Computed values

PbSe2 (lead diselenide) (I4/mcm), Ge-on-Se substitution, substituted fraction x = 1/16 | AM05 | substitution energy: 1.22 eV
MgCu6Al intermetallic (P-6m2) | r²SCAN | lattice constant a: 5.203 Å | lattice constant c: 4.245 Å
RbC (Pnma), (010) surface, 7.0 Å film | HSE06 | theoretical band gap: 3.03 eV
rhodium tin arsenide (Rh4Sn3As) (Pm), Pt-on-Rh substitution (next to 1 As, 2 Rh and 5 Sn), substituted fraction x = 1/16 | MS1 | density of states within about 0.4 eV of the Fermi level: 0.387 states/eV per atom
NiPbF6 (R-3), (10-10) surface, 4.5 Å film | PBEsol | largest spin moment on one atom: 1.646 μB
TiPt2Se3Te3 (P3m1), neutral Ti-on-Te antisite (site 3 of 3), 36-atom cell, from the pure elements | MACE-MPA-0 (machine-learned potential) (remark: doubtful: it includes the strain energy of another functional's geometry) | defect formation energy: -0.30 eV
HfCoSi3 (Cmmm), (010) surface, 10.2 Å film | BEEF-vdW | density of states within about 0.2 eV of the Fermi level: 0.782 states/eV per atom
ordered AgBr0.5Cl1.5 (Pm), two-dimensional crystal, 1 ML | r2SCAN+D4 | density of states within about 0.2 eV of the Fermi level: 1.093 states/eV per atom
In3Ga5P2As6 (C2), neutral Ga vacancy (site 4 of 4), 32-atom cell, from the pure elements | r²SCAN | defect formation energy: 3.74 eV
TiNb2Mo3 intermetallic (P4/mmm), (1 1 0) facet, slab thickness = 4.5 Å | BEEF-vdW | density of states within about 0.2 eV of the Fermi level: 1.499 states/eV per atom
Sr2ZnPBi (P21/m), (010) surface, 8.9 Å film | r2SCAN+SOC | theoretical smallest direct gap: 0.979 eV
NaAcPo2 (R-3m), (10-10) surface, 8.3 Å film | optPBE-vdW | ionization energy: 4.50 eV